DFT results

With r²SCAN+rVV10, we obtain for CuSbSe2 (space group Cm) an exfoliation energy per unit area of 19.0 meV/Å^2, an exfoliation energy per atom of 88 meV/atom, a ΔV_vac across the monolayer of 0.59 eV and a layer thickness between outermost atomic planes of 2.82 Å. Calculations on a dilute solid solution of antimony in β-V3S with r2SCAN meta-GGA (remark: it replaces S; with a chemical potential of -2.64 eV for the replaced atom) yield a heat of solution with respect to the pure elemental solute of 0.71 eV. Calculations on the H interstitial in CaAg2O4 (space group I4_1/a) with DD-RSH-CAM (remark: further charges may be stable) yield a (0/+) donor level above the valence band of 1.99 eV and a donor ionization energy (0/+) of 0.98 eV. With r2SCAN meta-GGA, we obtain for Ba on Hf's site next to Ca on Hf's site in monoclinic HfO2 (space group P21/c) a lowest energy found at a separation of 4.54 Å relative to the nearest-neighbor pair (charge state -4) of -0.05 eV. Calculations on a defect pair of the Zr vacancy and Ge on the Zr site in monoclinic ZrO2 with r2SCAN meta-GGA (remark: Ge_Zr–v_Zr(-4) may not be converged; v_Zr can rearrange into a lower defect) yield a binding energy of the complex for Ge_Zr^0 + V_Zr^4- ⇌ (Ge_Zr–V_Zr)^4- (isolated defects minus complex) of 0.53 eV. With r²SCAN with HSE06 band edges, we obtain for F on O's site in Lu6WO12 (space group R-3) (site 18f at 0.03 0.22 0.4, in the growth that favours it most) an E_form at the VBM (q = +1) of -2.80 eV and an E_form at the VBM (q = 0) of 0.71 eV. Calculations on a K-on-Cu antisite in KCuZrS3 (space group Cmcm) (optimal growth conditions for forming the defect) with r²SCAN with HSE06 band edges yield an E_form at the VBM (q = 0) of 3.45 eV. With r²SCAN on a learned potential's paths, we obtain for Mg migration by the interstitial mechanism in LaMg9Rh3 (space group C2/m) (path: the easiest) an activation barrier for hopping of 0.13 eV. Calculations on a (101)-oriented BaLa2FeS5 surface (space group I4/mcm) (terminated by a half layer of S, with La beneath) with r2SCAN meta-GGA yield a surface energy of 0.68 J m⁻². With HSE06 hybrid DFT, we obtain for a (111)-oriented Ag2CuF4 surface (space group Cmmm) (terminated by a half layer of Ag, with F beneath, from the bulk band edges) an electron affinity χ of 4.59 eV. With r2SCAN meta-GGA, we obtain for a (100)-oriented Co3FeS4 surface (space group P-43m) (terminated by a half layer of Co, with 2 S beneath) a direction-averaged surface stress (tensile positive) of -0.4 N/m. With r2SCAN meta-GGA, we obtain for a (100)-oriented Mg4P6N12Se surface (space group I-43m) (terminated by a half layer of P, with 2 Mg beneath) an energy of occupied surface states above the valence band maximum of 1.35 eV, an energy of the lowest unoccupied surface state below the CBM of 2.99 eV and a direction-averaged surface stress (tensile positive) of 3.0 N/m.